According to HSE, tetragonal ordered Sr0.5Ca0.5TiO3 in I-42m has a volume of 11.5 Å^3/atom.
At the GGA-PBEsol level, orthorhombic Al3 Ni5 in Pbam shows a volume of 11.3 Å^3/atom.
At the SevenNet-0 (machine-learned potential) level, orthorhombic Co1 Pd1 in Pmma shows a volume of 13.5 Å^3/atom.
According to HSE, Ta3V3Nb in R-3 (remark: doubtful: it relaxed to a cell whose proportions differ from the given one's by over 8%) has a volume of 16.0 Å^3/atom.